DFT results

According to HSE06 on r2SCAN+rVV10 geometries, α-PbO2-type TiO2 with 1 Be for Ti and 2 F for O in 16 formula units (lowest arrangement found, stress-free, space group P1) (remark: not checked against measurements; the α-PbO2-type cell is partly reconstructed; the α-PbO2-type cell's phonons weren't tested) has a theoretical bandgap of 4.27 eV.
At the r2SCAN+rVV10 on rescaled rev-vdW-DF2 geometries level, I in place of one Si atom 1.4 Å below the Si-terminated MnP-type RhSi(011) surface (axes b < a < c) (remark: the same calculation in rev-vdW-DF2 missed its lab check on pure metals; metastable, as the impurity lies over 1 eV lower away from the site) shows a ΔE for host + HI(g) → host with I replacing one Si + ½ H2(g) + Si(s) of 3.01 eV.
According to ωB97M-V/SMD//B3LYP-D4, SiGe oxide etching by aqueous HF plus H3O⁺ (cluster Ge(OH)3-OSiH3, Ge-O bond broken) (explicit solvation by 3 extra waters, 1 molar etchant in preassociated form, associative channel) (remark: this method missed its lab check) has an electronic part (gas phase) of the Gibbs activation barrier at 25 °C of -101.5 kJ/mol, a contribution of implicit solvation to the free energy of activation at 25 °C of 62.3 kJ/mol, a ZPE correction to the activation free energy at 25 °C of 15.5 kJ/mol, a thermal correction to ΔH‡ at 25 °C (ZPE not included) of -4.0 kJ/mol and an entropy term (-TΔS) of the free energy barrier at 25 °C of 66.2 kJ/mol.
At the PBEsol + dilute-defect thermodynamics with r2SCAN vibrations level, an Al vacancy defect in Al3Ni (Pnma) (Wyckoff multiplicity 4, site symmetry .m.) (remark: the same calculation in r2SCAN missed its lab check on diffusion in compounds) shows a base-10 logarithm of the equilibrium number of defects per lattice site at 400 °C in the stoichiometric compound of -11.4, a log₁₀ of the thermal-equilibrium defect concentration per lattice site at 400 °C for an 0.2 at.% Al excess of -12.9 and a log₁₀ of the thermal-equilibrium defect concentration per lattice site at 400 °C for an 0.2 at.% Ni excess of -10.2.
According to PBEsol on r2SCAN geometries, a single interstitial K atom in a-WO3 (charge +1, Fermi level at the gap centre, ⟨lowest-energy site⟩ averaged over the simulation cells) (remark: not checked against measurements; a learned potential made the glass) has a solution energy referenced to bulk K of -4.72 eV and a solution energy referenced to the isolated K atom of -5.65 eV.
According to scalar-relativistic LDA, an isolated Ti⁰–Mn⁰ atom pair (lowest state found, referenced to the free atoms) (remark: not checked against measurements) has an interatomic potential energy U(r) at r = 1.1 Å of 22.59 eV, an interatomic potential energy U(r) at r = 1.2 Å of 9.245 eV, an interatomic potential energy U(r) at r = 1.3 Å of 1.673 eV, an interatomic potential energy U(r) at r = 1.4 Å of -2.212 eV, an interatomic potential energy U(r) at r = 1.5 Å of -3.850 eV and an interatomic potential energy U(r) at r = 1.6 Å of -4.340 eV.
At the rev-vdW-DF2 level, the reaction W(C6H6)2* + O* → W(cyclo[CCHCHCHCHCH])(C6H6)* + OH* on W(110) (remark: this method missed its lab check) shows a reaction barrier referenced to the separately adsorbed reactants of 1.33 eV.
At the r²SCAN level, interstitial Os in diamond cubic Si (Fd-3m) (net spin 1 μB at charge +1 and 2 μB at charge 0) (remark: such values missed their lab check) shows an emission bandwidth at 0 K for electron capture by a center of charge +1 of 0.05 eV and an emission linewidth at 0 K for hole capture by the 0 charge state of 0.05 eV.
According to B3LYP-D4/C-PCM, the first transition state in the aqueous cleavage of the B-O bond of [B(OH)3-OSiH3]⁻ (a cluster model of borosilicate glass) by water (helped by H3PO4) (3 further explicit waters, etchant at 1 mol/L, dissociative path; at this point: B-O breaks and 2 H transfers) has a B–O(leaving group) distance of 1.596 angstrom and an unsigned wavenumber of the imaginary mode of 669 cm^-1.
According to HSE06 on r2SCAN geometries, the metal with the most spin at interstitial H (charge 0; with a neutral H atom or a hole on O) in amorphous In-Ga-Zn oxide (In:Ga:Zn = 5:1:6) (remark: a learned potential made the glass; the isotropic part lacks core polarization; such forms are almost never the stable ones; most sites ionize in HSE06) has an isotropic ⁶⁷Zn hyperfine coupling (mean over 9 sites where that is Zn) of -47.0 MHz, an isotropic ⁶⁷Zn hyperfine coupling (lowest of 9 sites where that is Zn) of -81.0 MHz, an isotropic ⁶⁷Zn hyperfine coupling (highest of 9 sites where that is Zn) of 2.0 MHz, a scatter (1σ) of the isotropic ⁶⁷Zn hyperfine coupling (over 9 sites where that is Zn) of 25 MHz, an isotropic ⁶⁷Zn hyperfine coupling (mean over the 3 sites where it's bonded to 3 O and 1 H) of -29.0 MHz and an isotropic ⁶⁷Zn hyperfine coupling (mean over the 6 sites where it's bonded to 4 O and 1 H) of -57.0 MHz.
At the r²SCAN level, a Ga atom (bonded to 4 O; 3.52 Å from the defect) at an O vacancy holding one H (charge -1; as H on metal; the missing O was bonded to 3 In and 1 Zn; nearest metals Zn at 1.6 Å, In at 1.9 Å, In at 2.4 Å, In at 2.4 Å and Ga at 3.5 Å) in amorphous InGaZnO4 (remark: not checked against measurements; a learned potential made the glass; metals trap two of the electrons, and in HSE06 such forms are almost never as stable as charge +1; without the cell's charged background, about 0.2 eV higher per unit of positive charge; with the core hole its sign may differ) shows an initial-state contribution to the Ga 1s binding energy shift from the average over Ga atoms in the defect-free film of -0.45 eV and an initial-state chemical shift of the Ga 1s XPS binding energy from the same atom's defect-free value of -0.03 eV.
At the optB88-vdW//rev-vdW-DF2 level, the reaction Ta(N(CH3)2)5* → Ta(CH3NCH2)(N(CH3)2)4* + H* on Al-terminated Al3Ta(110) (remark: the same calculation in rev-vdW-DF2 missed its lab check; the barrier may be too low, as DFT didn't follow the whole path) shows a forward barrier Ea,fwd, referenced to the adsorbed reactant of 1.11 eV and an Ea,app (from the gas-phase reactant) of 0.05 eV.